DFT results

| compound | space group | method | effective mass of electrons [m₀] |
|---|---|---|---|
| orthorhombic Ti3Sn2O10 | Cmm2, orthorhombic | DFT-r2SCAN | 1.20 |
| γ-chlorpropamide (C10H13ClN2O3S) | - | r2SCAN+rVV10 | 5.70 |
| orthorhombic Ba4FeTaO8 | Cmmm, orthorhombic | r2SCAN+U | 2.70 |
| tetragonal RbPmTe4 | P4/nbm, tetragonal | r2SCAN+rVV10 | 0.54 |
| monoclinic CsTlNbCl6 | C2/c, monoclinic | r2SCAN+rVV10 | 9.20 |
| cubic Fr2HgSe | Fm-3m, cubic | r2SCAN+rVV10 | 0.30 |
| orthorhombic Sr3P3O10Cl | Pnma, orthorhombic | DFT-r2SCAN | 0.48 |
| Cs2CaCuBr5 | Cmc21 | r2SCAN+rVV10 | 0.38 |
| angelellite (Fe4O3(AsO4)2) | - | r2SCAN+U | 13.00 |
| Fr2Sb3 | Fmmm | r2SCAN+rVV10 | 2.00 |
| triclinic C14H18Br2N2Pd | P-1, triclinic | r2SCAN+rVV10 | 14.00 |
| monoclinic C4H14Ga2N2Se5 | C2/c, monoclinic | r2SCAN+rVV10 | 0.69 |
| cubic CrAmCmHfO6 | F-43m, cubic | r2SCAN+U | 26.00 |
| trigonal RbCaErBr6 | P-31c, trigonal | r2SCAN+rVV10 | 5.50 |
| trigonal CsMgCrCl6 | P312, trigonal | r2SCAN+U+rVV10 | 16.00 |
| trigonal BaCa2MgSi2O8 | P-3m1, trigonal | DFT-r2SCAN | 0.46 |
| monoclinic PtTeIBr | P21/m, monoclinic | r2SCAN+rVV10 | 0.37 |
| K2CoCl4F2 | C2/m | r2SCAN+U | 3.50 |
| orthorhombic C14H8Br2O2 | P21212, orthorhombic | r2SCAN+rVV10 | 7.30 |
| monoclinic C10H6Cu2N4 | C2/c, monoclinic | r2SCAN+rVV10 | 4.40 |
| trigonal CsAgTcCl6 | P-31c, trigonal | r2SCAN+rVV10 | 11.00 |
| monoclinic Ag2MoO5 | C2/c, monoclinic | DFT-r2SCAN | 5.30 |
| tetragonal RbKCdCl4 | I4mm, tetragonal | r2SCAN+rVV10 | 0.51 |
| ZnMn4O8 | R-3m | r2SCAN+U | 3.50 |
| Cs2YScSe4 | P-3m1 | r2SCAN+rVV10 | 0.68 |
| monoclinic Rb3TbSb2Te6 | C2/m, monoclinic | r2SCAN+rVV10 | 0.48 |
| monoclinic Ag2MnFe2(PO4)3 | C2/c, monoclinic | r2SCAN+U | 13.00 |
| tetragonal K2ZnSiTe4 | I-42m, tetragonal | r2SCAN+rVV10 | 0.35 |
| rhombohedral NaSr3OsO6 | R-3c, rhombohedral | DFT-r2SCAN | 5.20 |
| orthorhombic K5OBr2Cl | Immm, orthorhombic | r2SCAN+rVV10 | 0.44 |
| monoclinic Sr(BrO3)2·H2O | C2/c, monoclinic | DFT-r2SCAN | 1.40 |
| cubic Ba2LuBiO6 | Fm-3m, cubic | DFT-r2SCAN | 0.34 |